First-principles data

compound, space group, method, result
CrV2Te2Se4, Pc, r2SCAN+rVV10, n(Cr 3d) per atom summed over filled states 5.1; occupied Cr 3d band center relative to the Fermi level -1.89 eV; n(V 3d) per atom summed over filled states 3.8; occupied V 3d band center relative to the Fermi level -2.05 eV; n(Te 5s) per atom summed over filled states 1.8; occupied Te 5s band center relative to the Fermi level -11.25 eV
Sc5NiIn2 intermetallic, Pbam, DFT (r2SCAN), n(Sc 3d) per atom summed over filled states 1.8; occupied Sc 3d band center relative to the Fermi level -1.44 eV; n(Ni 3d) per atom summed over filled states 8.8; occupied Ni 3d band center relative to the Fermi level -2.14 eV; n(In 5s) per atom summed over filled states 1.3; occupied In 5s band center relative to the Fermi level -5.92 eV
Rh3Pt3Zn2 intermetallic, Pmmm, DFT (r2SCAN), n(Rh 4d) per atom summed over filled states 8.4; occupied Rh 4d band center relative to the Fermi level -2.44 eV; n(Pt 5d) per atom summed over filled states 9.0; occupied Pt 5d band center relative to the Fermi level -3.54 eV; n(Zn 3d) per atom summed over filled states 10; occupied Zn 3d band center relative to the Fermi level -7.19 eV
LaRh6P4 (lanthanum rhodium phosphide), P-6m2, DFT (r2SCAN), n(La 5d) per atom summed over filled states 2.3; occupied La 5d band center relative to the Fermi level -3.88 eV; n(La 4f) per atom summed over filled states 0.3; occupied La 4f band center relative to the Fermi level -2.59 eV; n(Rh 4d) per atom summed over filled states 8.2; occupied Rh 4d band center relative to the Fermi level -3.35 eV
Ra2CuGe2O7, P-421m, r2SCAN+U, n(Cu 3d) per atom summed over filled states 9.2; Cu 3d-band center vs. VBM (occupied states) -2.84 eV; n(Ge 4s) per atom summed over filled states 0.5; Ge 4s-band center vs. VBM (occupied states) -6.71 eV; n(Ge 4p) per atom summed over filled states 1.0; Ge 4p-band center vs. VBM (occupied states) -3.65 eV
BaSb2B4O12, C2/c, DFT (r2SCAN), n(B 2p) per atom summed over filled states 1.1; B 2p-band center vs. VBM (occupied states) -4.55 eV; n(O 2p) per atom summed over filled states 5.0; O 2p-band center vs. VBM (occupied states) -2.63 eV
YVB4 (yttrium vanadium boride), P6/mmm, DFT (r2SCAN), n(Y 4d) per atom summed over filled states 2.2; occupied Y 4d band center relative to the Fermi level -3.03 eV; n(V 3d) per atom summed over filled states 3.8; occupied V 3d band center relative to the Fermi level -3.07 eV; n(B 2p) per atom summed over filled states 2.5; occupied B 2p band center relative to the Fermi level -4.79 eV
Fe3OF5, P1, r2SCAN+U, n(Fe 3d) per atom summed over filled states 6.0; Fe 3d-band center vs. VBM (occupied states) -4.54 eV; n(O 2p) per atom summed over filled states 5.2; O 2p-band center vs. VBM (occupied states) -3.40 eV; n(F 2p) per atom summed over filled states 5.7; F 2p-band center vs. VBM (occupied states) -5.77 eV
Y2PdGa12, P4/nbm, DFT (r2SCAN), n(Y 4d) per atom summed over filled states 2.1; occupied Y 4d band center relative to the Fermi level -2.75 eV; n(Pd 4d) per atom summed over filled states 9.2; occupied Pd 4d band center relative to the Fermi level -4.42 eV; n(Ga 4s) per atom summed over filled states 1.0; occupied Ga 4s band center relative to the Fermi level -6.79 eV
Fe3NiAs8 (iron nickel arsenide), P2/m, DFT (r2SCAN), n(Fe 3d) per atom summed over filled states 7.0; occupied Fe 3d band center relative to the Fermi level -1.89 eV; n(Ni 3d) per atom summed over filled states 8.8; occupied Ni 3d band center relative to the Fermi level -2.73 eV; n(As 4s) per atom summed over filled states 1.7; occupied As 4s band center relative to the Fermi level -11.15 eV
Ba2Ni3CuSi2 (barium nickel copper silicide), P3m1, DFT (r2SCAN), n(Si 3p) per atom summed over filled states 3.6; occupied Si 3p band center relative to the Fermi level -3.23 eV
H2BOF3, P21/c, r2SCAN+rVV10, n(F 2p) per atom summed over filled states 5.5; F 2p-band center vs. VBM (occupied states) -1.96 eV
La2MnFeO6, C2/m, r2SCAN+U, n(La 5d) per atom summed over filled states 1.2; La 5d-band center vs. VBM (occupied states) -4.01 eV; n(La 4f) per atom summed over filled states 0.2; La 4f-band center vs. VBM (occupied states) -3.15 eV; n(Mn 3d) per atom summed over filled states 4.9; Mn 3d-band center vs. VBM (occupied states) -4.09 eV
CrNi2Pt intermetallic, P4/mmm, DFT (r2SCAN), n(Cr 3d) per atom summed over filled states 5.0; occupied Cr 3d band center relative to the Fermi level -2.37 eV; n(Ni 3d) per atom summed over filled states 8.8; occupied Ni 3d band center relative to the Fermi level -1.92 eV; n(Pt 5d) per atom summed over filled states 9.0; occupied Pt 5d band center relative to the Fermi level -4.16 eV
Rb2NaTl3Br6, C2/m, r2SCAN+rVV10, n(Rb 4p) per atom summed over filled states 6.0; Rb 4p-band center vs. VBM (occupied states) -9.47 eV; n(Tl 6s) per atom summed over filled states 1.9; Tl 6s-band center vs. VBM (occupied states) -3.36 eV; n(Tl 6p) per atom summed over filled states 0.8; n(Br 4p) per atom summed over filled states 5.6
podlesnoite (BaCa2(CO3)2F2), -, DFT (r2SCAN), n(Ba 5p) per atom summed over filled states 6.0; Ba 5p-band center vs. VBM (occupied states) -10.31 eV; n(C 2p) per atom summed over filled states 1.4; C 2p-band center vs. VBM (occupied states) -5.76 eV; n(O 2p) per atom summed over filled states 4.9; O 2p-band center vs. VBM (occupied states) -2.86 eV
Ag4ZnGa5 intermetallic, C2/m, DFT (r2SCAN), n(Ga 4p) per atom summed over filled states 2.3; occupied Ga 4p band center relative to the Fermi level -3.82 eV
EuSi2O2N2, P1, DFT (r2SCAN), n(Eu 5d) per atom summed over filled states 0.8; Eu 5d-band center vs. VBM (occupied states) -6.39 eV; n(Eu 4f) per atom summed over filled states 6.9; Eu 4f-band center vs. VBM (occupied states) -0.13 eV; n(Si 3p) per atom summed over filled states 1.0; Si 3p-band center vs. VBM (occupied states) -8.28 eV
TaPd5Pt2 intermetallic, Pbam, DFT (r2SCAN), n(Ta 5d) per atom summed over filled states 3.6; occupied Ta 5d band center relative to the Fermi level -3.66 eV; n(Pd 4d) per atom summed over filled states 9.3; occupied Pd 4d band center relative to the Fermi level -2.93 eV; n(Pt 5d) per atom summed over filled states 9.0; occupied Pt 5d band center relative to the Fermi level -3.37 eV
gallium antimonide (GaSb), R-3m, r2SCAN+rVV10, n(Ga 4s) per atom summed over filled states 1.1; Ga 4s-band center vs. VBM (occupied states) -6.90 eV; n(Ga 4p) per atom summed over filled states 2.1; Ga 4p-band center vs. VBM (occupied states) -3.59 eV; n(Sb 5s) per atom summed over filled states 1.5; Sb 5s-band center vs. VBM (occupied states) -9.77 eV
Ca4AgZn3 intermetallic, R-3m, DFT (r2SCAN), n(Ag 4d) per atom summed over filled states 9.9; occupied Ag 4d band center relative to the Fermi level -4.95 eV; n(Zn 3d) per atom summed over filled states 10; occupied Zn 3d band center relative to the Fermi level -7.16 eV
CaHgO2 (calcium mercury oxide), R-3m, DFT (r2SCAN), n(Hg 5d) per atom summed over filled states 9.6; Hg 5d-band center vs. VBM (occupied states) -6.26 eV; n(O 2p) per atom summed over filled states 5.2; O 2p-band center vs. VBM (occupied states) -1.59 eV
LuPtGa intermetallic, Pnma, DFT (r2SCAN), n(Lu 5d) per atom summed over filled states 2.1; occupied Lu 5d band center relative to the Fermi level -3.14 eV; n(Lu 4f) per atom summed over filled states 14; occupied Lu 4f band center relative to the Fermi level -5.04 eV; n(Pt 5d) per atom summed over filled states 8.9; occupied Pt 5d band center relative to the Fermi level -3.82 eV
C18H18GeSn, P-1, r2SCAN+rVV10, n(Ge 4p) per atom summed over filled states 2.7; Ge 4p-band center vs. VBM (occupied states) -2.05 eV; n(C 2p) per atom summed over filled states 3.2; C 2p-band center vs. VBM (occupied states) -4.23 eV; n(H 1s) per atom summed over filled states 0.8; H 1s-band center vs. VBM (occupied states) -4.70 eV